Calculations on an In atom (bonded to 5 O; to 6 O without the defect; 3.87 Å from the defect) at interstitial H (charge -1; as H on metal; nearest metals In at 1.7 Å, Zn at 2.2 Å, Ga at 3.0 Å, In at 3.1 Å and In at 3.5 Å) in non-crystalline In–Ga–Zn oxide with [In]:[Ga]:[Zn] = 10:1:1 with r2SCAN meta-GGA (remark: such values missed their lab check, which had only other elements; a learned potential made the glass; usually not the lowest form at this charge; includes a lasting rearrangement of the glass; the sign means little, as η is near 1) yield a quadrupole coupling C_Q of ¹¹⁵In of -335 MHz and a field-gradient asymmetry η of 0.91.

Calculations on an In atom (bonded to 5 O; 3.47 Å from the defect) at interstitial H (charge +1; as a hydroxyl; nearest metals Zn at 2.3 Å, Ga at 2.5 Å, Ga at 2.6 Å, Zn at 2.7 Å and Ga at 3.1 Å) in non-crystalline In–Ga–Zn oxide with [In]:[Ga]:[Zn] = 1:3:6 with HSE06 on r2SCAN geometries (remark: such values missed their lab check, which had only other elements; a learned potential made the glass) yield a quadrupole coupling C_Q of ¹¹⁵In of 267 MHz.

Calculations on an In atom (bonded to 5 O; 3.42 Å from the defect) at interstitial H (charge -1; as H on metal; nearest metals Zn at 1.7 Å, In at 1.9 Å, In at 2.3 Å, In at 3.1 Å and In at 3.4 Å) in non-crystalline In-Zn oxide of metal composition In:Zn = 5:1 with LAK on r2SCAN geometries (remark: such values missed their lab check, which had only other elements; a learned potential made the glass; usually not the lowest form at this charge) yield a quadrupole coupling C_Q of ¹¹⁵In of 132 MHz.

Calculations on an In atom (bonded to 5 O; 3.72 Å from the defect) at an O vacancy (charge +2; the missing O was bonded to 1 In and 2 Ga; nearest metals Ga at 2.1 Å, Ga at 2.2 Å, In at 2.3 Å, Ga at 3.2 Å and In at 3.5 Å) in amorphous In-Ga oxide (In:Ga = 2:1) with HSE06 on r2SCAN geometries (remark: such values missed their lab check, which had only other elements; a learned potential made the glass) yield a quadrupole coupling C_Q of ¹¹⁵In of -233 MHz.

Calculations on an In atom (bonded to 5 O; 3.31 Å from the defect) at an O vacancy holding two H (charge 0; as two H on metals; the missing O was bonded to 1 In and 2 Zn; nearest metals Zn at 1.9 Å, In at 2.1 Å, Zn at 2.1 Å, Zn at 2.8 Å and Zn at 3.0 Å) in non-crystalline In–Ga–Zn oxide with [In]:[Ga]:[Zn] = 5:1:6 with LAK on r2SCAN geometries (remark: such values missed their lab check, which had only other elements; a learned potential made the glass; includes a lasting rearrangement of the glass) yield a quadrupole coupling C_Q of ¹¹⁵In of 101 MHz.

Calculations on an In atom (neighbours O at 2.11, 2.14, 2.20, 2.23 and 2.37 Å; H at 1.92 Å; nearest metal Zn at 2.96 Å; 1.92 Å from the defect) at an O vacancy holding one H (charge -1; as H on metal; the missing O was bonded to 3 In and 1 Ga; nearest metals Ga at 1.8 Å, In at 2.2 Å, In at 2.4 Å, In at 2.5 Å and Ga at 3.4 Å) in non-crystalline In–Ga–Zn oxide with [In]:[Ga]:[Zn] = 2:1:2 with HSE06 on r2SCAN geometries (remark: such values missed their lab check, which had only other elements; a learned potential made the glass; it may ionize in a larger cell; metals trap two of the electrons, and in HSE06 such forms are almost never as stable as charge +1) yield a quadrupole coupling C_Q of ¹¹⁵In of 236 MHz and a field-gradient asymmetry η of 0.28.

With r2SCAN meta-GGA, we obtain for an In atom (bonded to 6 O at 2.11 to 2.27 Å) in am-In₂O₃ (quenched structure 5, no defects) (remark: such values missed their lab check, which had only other elements; a learned potential made the glass) a quadrupole coupling C_Q of ¹¹⁵In of -142 MHz and a field-gradient asymmetry η of 0.45.

Calculations on an In atom (bonded to 6 O; 2.60 Å from the defect) at an O vacancy (charge +2; the missing O was bonded to 4 In; nearest metals In at 2.2 Å, In at 2.4 Å, In at 2.6 Å, Ga at 2.7 Å and In at 2.8 Å) in amorphous In-Ga-Zn oxide (In:Ga:Zn = 2:3:1) with LAK on r2SCAN geometries (remark: such values missed their lab check, which had only other elements; a learned potential made the glass) yield a quadrupole coupling C_Q of ¹¹⁵In of 135 MHz.